With r²SCAN+rVV10, we obtain for a Nb adatom on Ag(100) (remark: this method missed its lab check on barriers) a minimum activation energy for surface diffusion by hopping of 0.582 eV and an exchange diffusion barrier with a surface atom of 0.565 eV. Calculations on an individual ruthenium atom adsorbed on the (111) surface of nickel under an equibiaxial compressive strain of 1.5% with RPBE (remark: not checked against measurements) yield a minimum activation energy for surface diffusion by hopping of 0.060 eV. Calculations on a single In adatom on Si(100)-(2×1), with one OH and one H on each dimer, and every OH on the same side of the row with DFT (PBEsol) (remark: the same calculation in r2SCAN+rVV10 missed its lab check on barriers) yield a minimum activation energy for surface diffusion by hopping of 0.411 eV and an adatom migration barrier for hopping in the second most favourable direction of 0.588 eV. Calculations on a single Pt adatom on Nb(100) with r²SCAN+rVV10 (remark: this method missed its lab check on barriers) yield a minimum activation energy for surface diffusion by hopping of 1.357 eV and an exchange diffusion barrier with a surface atom of 1.320 eV. Calculations on a single Bi adatom on Pd(111) with RPBE (remark: the same calculation in r2SCAN+rVV10 missed its lab check on barriers; the slab's magnetism may be an artefact) yield a minimum activation energy for surface diffusion by hopping of 0.104 eV. With rev-vdW-DF2, we obtain for a single Ni adatom on monolayer 1T-ZrS2 (remark: the same calculation in r2SCAN+rVV10 missed its lab check on barriers) a minimum activation energy for surface diffusion by hopping of 1.016 eV. Calculations on a single Pt adatom on monolayer h-BN under 1.5% of biaxial tension with HSE06//r²SCAN+rVV10 (remark: the same calculation in r2SCAN+rVV10 missed its lab check on barriers) yield a minimum activation energy for surface diffusion by hopping of 0.710 eV. Calculations on a Hf adatom on W(100) with RPBE (remark: the same calculation in r2SCAN+rVV10 missed its lab check on barriers) yield a minimum activation energy for surface diffusion by hopping of 1.342 eV, an adatom migration barrier for hopping in the second most favourable direction of 1.721 eV and an exchange diffusion barrier with a surface atom of 1.884 eV. With r²SCAN+rVV10, we obtain for a single Al adatom on Al(111) with Pd in a quarter of its top layer (remark: not checked against measurements; the added element's arrangement is assumed) a minimum activation energy for surface diffusion by hopping of 0.531 eV. Calculations on a F adatom on Rh(111) with RPBE (remark: the same calculation in r2SCAN+rVV10 missed its lab check on barriers) yield a minimum activation energy for surface diffusion by hopping of 0.065 eV. Calculations on an individual W adatom on Ta(110) at +3% (tensile) in-plane biaxial strain with r²SCAN+rVV10 (remark: not checked against measurements; the program warned about an electronic state) yield a minimum activation energy for surface diffusion by hopping of 0.939 eV. Calculations on Mo on 1L 1T-HfSe2 (one adsorbed atom) with DFT (PBEsol) (remark: the same calculation in r2SCAN+rVV10 missed its lab check on barriers; the search for paths was incomplete; a saddle lies slightly off the traced path) yield a minimum activation energy for surface diffusion by hopping of 1.018 eV. Calculations on a Sn adatom on Cu(100) with RPBE (remark: the same calculation in r2SCAN+rVV10 missed its lab check on barriers) yield a minimum activation energy for surface diffusion by hopping of 0.429 eV and an exchange diffusion barrier with a surface atom of 0.705 eV. Calculations on a single Sb adatom on Mg(0001) with DFT (PBEsol) (remark: the same calculation in r2SCAN+rVV10 missed its lab check on barriers) yield a minimum activation energy for surface diffusion by hopping of 0.122 eV. With DFT (PBEsol), we obtain for a single Bi adatom on Mo(211) (remark: the same calculation in r2SCAN+rVV10 missed its lab check on barriers) a minimum activation energy for surface diffusion by hopping of 0.413 eV, an adatom migration barrier for hopping in the second most favourable direction of 1.493 eV and an exchange diffusion barrier with a surface atom of 1.713 eV. Calculations on Ga_1 on clean TiN(100) with RPBE (remark: the same calculation in r2SCAN+rVV10 missed its lab check on barriers; the program warned about an electronic state) yield a minimum activation energy for surface diffusion by hopping of 0.272 eV.